First-principles data

According to r2SCAN+rVV10, the Zr6CuO (1-12) surface in P-1 has a work function of 3.69 eV.
At the r²SCAN level, the V6NiSi (201) surface in Pm-3 shows a work function of 4.29 eV.
At the r²SCAN level, the (111) surface of ZrZn2Sn in P4/mmm shows a work function of 4.34 eV.
According to r²SCAN, the (100) surface of PdSi in P213 has a work function of 4.75 eV.
At the r²SCAN level, the ScSi (211) surface in Pnma shows a work function of 3.78 eV.
According to r²SCAN, the ordered Hf0.5Zr0.5Zn (310) surface in Fm-3m has a work function of 3.91 eV.
At the r²SCAN level, the Ca2Ga3 (011) surface in Immm shows a work function of 3.68 eV.
At the r²SCAN level, the SrIn3 (10-10) surface in P63/mmc shows a work function of 3.06 eV.
At the r²SCAN level, the Sc5Rh2Al4 (010) surface in Pbam shows a work function of 3.56 eV.
At the r²SCAN level, the Nb2AlB6 (11-22) surface in P6/mmm shows a work function of 4.56 eV.
In the lab, Fe2B (I4/mcm) shows a work function of 3.3 eV. According to r²SCAN, the tetragonal Fe2B (310) surface has a work function of 4.40 eV.
At the r²SCAN level, the NaPd3B (111) surface in Pm-3m shows a work function of 4.08 eV.
According to r²SCAN, the monoclinic Co4Al13 (11-2) surface in C2/m (without spin polarization) has a work function of 4.41 eV.
According to r²SCAN, the (211) surface of alpha-Ta5Si3 in I4/mcm has a work function of 4.32 eV.
According to r²SCAN, the Ba12MgAu7 (01-12) surface in R-3 has a work function of 2.24 eV.
According to r²SCAN, the Lu2Pd2Sn (201) surface in P4/mbm has a work function of 3.81 eV.